Computed values

orthorhombic As2 Cs1 In1 Zn1 (No. 62), carriers: electrons by HSE06 with spin-orbit coupling where it matters, at 300 K => conduction-band DOS effective mass from HSE06 0.07 m_0
rock-salt LaTe by r2SCAN => redness minus yellowness (a* − b*) -9.0